Compound	Symmetry	Case	Theory	Remark	Result
Ga3BN2P2	P3m1	neutral Ga vacancy (site 2 of 3), 32-atom cell, from the pure elements	GGA-PBEsol	-	formation energy 0.40 eV
cubic YAuAgAl	F-43m	Ag_Al^{0} defect, 32-atom cell, chemical potentials of the pure elements	DFT-LDA	doubtful: it includes the strain energy of another functional's geometry	formation energy 0.61 eV
Nb2WRuO8	Cmmm	(010) surface, 6.9 Å film	vdW-DF3-opt2	doubtful: it includes the strain energy of another functional's geometry	surface energy 1.28 J/m²
PtAu3	C2/m	neutral H interstitial, 32-atom cell	r²SCAN+SOC	-	density of states within about 0.4 eV of the Fermi level 0.274 states/eV per atom
tetragonal AgCd2AlSe4(100)	I-42m	d_slab = 9.0 Å	HSE06 hybrid DFT	-	theoretical band gap 1.91 eV
NaCaIrH6	F-43m	neutral Ir vacancy, 72-atom cell	r2SCAN meta-GGA	doubtful: the moment doesn't fit the electron count, so bands are partly filled on this k-mesh	net spin moment of the cell 0.852 μB; largest spin moment on one atom 0.031 μB
tetragonal ordered GaAs0.4Sb0.6(100)	I-4m2	d_slab = 6.3 Å	r2SCAN meta-GGA	-	surface energy 0.63 J/m²
CaGe3	-	(101) film, about 13 Å thick	HSE06 hybrid DFT	doubtful: this k-mesh is coarse for a metal	work function 4.10 eV
monoclinic CaYCuTe3	P2_1/m	-	r²SCAN+rVV10+SOC	-	hole mass (harmonic mean over directions) 0.444 m_e
monoclinic CaZnAs(010)	C2/m	d_slab = 12.6 Å	SG4	-	theoretical band gap 0.50 eV
orthorhombic Ti5As2S	Pbam	Se_S defect, 1 in every 4 substituted	BEEF-vdW	doubtful: it includes the strain energy of another functional's geometry	substitution energy 1.24 eV
WSnS4	-	Cr_Sn defect in a sheet, 1 in every 6 substituted	r2SCAN meta-GGA	-	spin polarisation near the Fermi level 5.77 %; net spin moment of the cell 0.979 μB; largest spin moment on one atom 2.347 μB
orthorhombic ordered PbTe0.5S0.5	Pmmm	-	r²SCAN+rVV10	-	formation energy -0.57 eV per atom
trigonal AcHgO6I	P312	Cu_i^{0} defect, 27-atom cell, chemical potentials of the pure elements	SevenNet-0 (machine-learned potential)	-	formation energy 1.69 eV
tetragonal CaZrV2O8	I-4m2	Ti_V defect (site 1 of 2), 1 in every 6 substituted	HISS	-	theoretical widest gap near the Fermi level 4.293 eV; theoretical gap between filled and empty levels 0.000 eV; net spin moment of the cell 1 μB; largest spin moment on one atom 0.194 μB
rhombohedral ordered Hg0.5Zn0.5O	R-3m	-	r²SCAN+D4	-	theoretical smallest direct gap 1.109 eV
monoclinic ordered Sc0.5In0.5N	C2/c	N_i^{0} defect, 32-atom cell, chemical potentials of the pure elements	SevenNet-0 (machine-learned potential)	-	formation energy 2.21 eV
BaAuNiSn2	-	slab model of the (100) surface, slab thickness of about 9 Å, indexed in the ordered cell, Sn atoms nearest the surface replaced with Si	HSE06 hybrid DFT	-	density of states within about 0.2 eV of the Fermi level 0.504 states/eV per atom
rhombohedral TaCoNiSi3(11-20)	R3m	d_slab = 5.8 Å	HSE06 hybrid DFT	-	density of states within about 0.2 eV of the Fermi level 0.254 states/eV per atom
orthorhombic Na2UO4	Pbam	N_O defect (5-fold site), 6.25% N-doped	r2SCAN meta-GGA	-	net spin moment of the cell 1 μB; largest spin moment on one atom 0.429 μB
monoclinic Pt8Sb	C2/m	-	PET-OMat-S (machine-learned potential)	-	volume 16.1 Å³ per atom
InSb2Se	P-1	(010) surface, 20.9 Å film	MS-PBEl	doubtful: it includes the strain energy of another functional's geometry	surface energy -0.01 J/m²
triclinic MgBeGe2P3Sb	P1	-	HSE06 hybrid DFT	-	volume 21.4 Å³ per atom
orthorhombic SrYCuSe3	Cmcm	Mn_Cu defect, 1 in every 6 substituted	r2SCAN meta-GGA	doubtful: the moment doesn't fit the electron count, so bands are partly filled on this k-mesh	theoretical widest gap near the Fermi level 1.225 eV; theoretical gap between filled and empty levels 0.000 eV
rhombohedral In2S2Se	R-3m	-	GGA-PBEsol	doubtful: it includes the strain energy of another functional's geometry	formation energy -0.54 eV per atom
Ag2CrO2	-	slab model of the (10-10) surface, t ≈ 10 Å, outermost Ag atoms replaced with Na	r2SCAN meta-GGA	-	magnetic moment 0.57 μB per atom
monoclinic Zn2PbGeAs4	C2	-	r2SCAN meta-GGA	-	volume 24.6 Å³ per atom
rhombohedral CaPdCuZn	R3m	Sr_Ca defect, 1 in every 8 substituted	r2SCAN meta-GGA	-	density of states within about 0.4 eV of the Fermi level 0.394 states/eV per atom
monoclinic Fe2PtNi4	Cm	-	r2SCAN meta-GGA	-	magnetic moment 1.33 μB per atom
orthorhombic ordered W0.5Mo0.5GeSi(010)	Amm2	d_slab = 4.6 Å	N12	doubtful	density of states within about 0.2 eV of the Fermi level 0.670 states/eV per atom
Ca2PdNiAs4	Pm	-	LAK	-	density of states within about 0.4 eV of the Fermi level 0.360 states/eV per atom
orthorhombic CsPdCl3	Ibam	-	GGA-PBEsol	-	lattice constant a 10.43 Å; lattice constant b 13.55 Å; lattice constant c 8.779 Å